| Compound | Space group | Case | Method | Remark | Result |
|---|---|---|---|---|---|
| Sc2InN3 | P4/nmm | - | WC | - | calculated band gap 0.2 eV |
| Ba2MgAu6Si (11-20) surface | R-3m | 13.5 Å thick film | DFT (PBEsol) | - | surface energy 0.7 J/m2 |
| Sn3S4Se2 | - | phosphorus on the selenium site (P_Se) in a sheet, P doping level: 25% | PBEsol+D3 | - | calculated gap between filled and empty levels 0.000 eV |
| LaGa3 | P6_3/mmc | neutral lanthanum-on-gallium antisite defect (La_Ga), 24-atom simulation cell | vdW-DF3-opt2 | - | density of states within about 0.4 eV of the Fermi level 0.414 states/eV per atom |
| RuIrO4 (110) surface | I4_1md | 8.9 Å thick film | r2SCAN meta-GGA | - | work function 5.9 eV |
| Ti5Si3O | P6_3/mcm | neutral silicon-site vacancy (V_Si), supercell size: 36 atoms, reference: pure elements | r2SCAN meta-GGA | - | formation energy 3.4 eV |
| IrNi6Cu5 | Immm | - | PET-OMat-S (machine-learned potential) | - | formation energy 0.0 eV/atom |
| Fe2Te | P-3m1 | two-dimensional (2D) nanosheet, number of layers: 2 | HSE12s | - | largest spin moment on one atom 3.253 μB |
| BaSiTe3 | P-1 | (001) surface, 7.9 Å film | vdW-DF2 | - | calculated smallest direct gap 1.286 eV |
| Hg2Zn2OF6 | Fd-3m | neutral F vacancy, 44-atom cell, from the pure elements | HSE06 hybrid DFT | doubtful: it includes the strain energy of another functional's geometry | formation energy 3.6 eV |
| Ba2CdAsBi | Cmc21 | Ge substituting for As, 1 in 6 | DFT-LDA | doubtful: it includes the strain energy of another functional's geometry | substitution energy 1.6 eV |
| Ca2PdCu4Ge3 | P-4m2 | neutral Ca vacancy, 30-atom cell, from the pure elements | r2SCAN meta-GGA | doubtful | formation energy 3.6 eV |